First-principles data

A neutral vanadium monovacancy (v_{V}) in intermetallic Ti2VMo5 in I4/mmm (32-atom supercell, elemental reference states) was studied in r2SCAN+D3(BJ)-ATM, where its energy of formation equals 3.67 eV.